First-principles data

| Crystal | Symmetry | Case | Functional | Remark | Result |
|---|---|---|---|---|---|
| Mg<sub>4</sub>S<sub>3</sub>Te | #6 | Te-site Sb (Sb<sub>Te</sub>) (site 2 of 2), substitution level 1/4 | GGA-PBE | doubtful: it includes the strain energy of another functional's geometry | energy of substitution 2.10 eV |
| GeSi4C | P3m1 | (11-20) surface, 5.5 Å film | GGA-PBEsol | - | surface energy 1.06 J/m^2 |